Q: What does DD-r²SCAN give for a sulfur dopant on an oxygen site in m-zirconia (O site surrounded by 3 Zr atoms averaging 2.09 Å away, m_tot(q = +6) = 0 μB, m_tot(q = +5) = 1 μB, q = +6 not in its ground-state configuration) (remark: it has rearranged away from the named sites; one charge is never the lowest (negative U); an unsure charge correction; such values missed their lab check)?
A: The relaxation energy in charge state +6, from the equilibrium geometry of charge state +5 is 3.16 eV and the relaxation energy in charge state +5, from the equilibrium geometry of charge state +6 is 2.39 eV.

Q: What does r2SCAN give for a zinc dopant on a lanthanum site in hexagonal lanthanum oxide (P-3m1) (M_tot = 0 μ_B at q = -1, M_tot = 1 μ_B at q = -2) (remark: one charge is never the lowest (negative U); from an extrapolated curve; such values missed their lab check)?
A: The relaxation energy in charge state -2, from the equilibrium geometry of charge state -1 is 1.04 eV.

Task: estimate the DD-r²SCAN result for a gallium monovacancy neighboring a scandium dopant on a gallium site in gallium nitride (GaN) (M_tot = 3 μ_B at q = 0, M_tot = 2 μ_B at q = -1) (remark: the spin is unsure; such values missed their lab check).
Answer: relaxation energy in charge state 0, from the equilibrium geometry of charge state -1 0.57 eV, Huang–Rhys factor S for relaxation in charge state 0 from the geometry of charge state -1 15, effective harmonic phonon energy of the q = 0 potential energy curve in the 0/-1 configuration coordinate diagram 33 meV, relaxation energy in charge state -1, from the equilibrium geometry of charge state 0 0.62 eV, Huang–Rhys factor S for relaxation in charge state -1 from the geometry of charge state 0 16 and effective harmonic phonon energy of the q = -1 potential energy curve in the 0/-1 configuration coordinate diagram 34 meV

Q: What does HISS give for a carbon monovacancy neighboring a chlorine dopant on a carbon site in 4H-silicon carbide (C(k) and C(k) sites, total magnetization 0 μ_B (q = +3) and 1 μ_B (q = +2), metastable structure at q = +3) (remark: such values missed their lab check)?
A: The relaxation energy in charge state +3, from the equilibrium geometry of charge state +2 is 0.65 eV, the Huang–Rhys factor S for relaxation in charge state +3 from the geometry of charge state +2 is 16, the effective harmonic phonon energy of the q = +3 potential energy curve in the +3/+2 configuration coordinate diagram is 37 meV, the relaxation energy in charge state +2, from the equilibrium geometry of charge state +3 is 0.68 eV, the Huang–Rhys factor S for relaxation in charge state +2 from the geometry of charge state +3 is 15 and the effective harmonic phonon energy of the q = +2 potential energy curve in the +3/+2 configuration coordinate diagram is 40 meV.

Q: What does HSE06 give for a rhodium dopant on a silicon site in β-silicon nitride (total spin moment of 1 μB in the -2 charge state and 0 μB in the -3 charge state, with a metastable structure in the -2 charge state) (remark: one charge is never the lowest (negative U); the spin is unsure; a lower electronic state was found; such values missed their lab check)?
A: The relaxation energy in charge state -2, from the equilibrium geometry of charge state -3 is 1.81 eV and the relaxation energy in charge state -3, from the equilibrium geometry of charge state -2 is 1.25 eV.

Task: estimate the HISS result for a nitrogen interstitial in baddeleyite-type hafnium oxide (total spin moment of 0 μB in the +1 charge state and 1 μB in the 0 charge state, with a metastable structure in the +1 charge state) (remark: a lower electronic state was found; such values missed their lab check).
Answer: relaxation energy in charge state +1, from the equilibrium geometry of charge state 0 2.42 eV

Q: What does HSE06 give for a chromium interstitial in α-germanium selenide (remark: a lower state may be missing; unreliable, as a larger cell changes the relaxation energy greatly; this method missed its lab check on levels)?
A: The relaxation energy for electron capture in charge state +2 is 0.29 eV and the mean phonon energy of the q → q − 1 electron-capture transition with q = +2 is 16 meV.

Q: What does HSE06 give for an aluminum monovacancy neighboring a beryllium dopant on an aluminum site in aluminum nitride (AlN) (M_tot = 0 μ_B at q = -2, M_tot = 1 μ_B at q = -3) (remark: the spin is unsure; may be a broken-symmetry spin state; the pair isn't bound at some charges; such values missed their lab check)?
A: The relaxation energy in charge state -2, from the equilibrium geometry of charge state -3 is 0.71 eV, the Huang–Rhys factor S for relaxation in charge state -2 from the geometry of charge state -3 is 12, the effective harmonic phonon energy of the q = -2 potential energy curve in the -2/-3 configuration coordinate diagram is 52 meV, the relaxation energy in charge state -3, from the equilibrium geometry of charge state -2 is 0.81 eV, the Huang–Rhys factor S for relaxation in charge state -3 from the geometry of charge state -2 is 13 and the effective harmonic phonon energy of the q = -3 potential energy curve in the -2/-3 configuration coordinate diagram is 56 meV.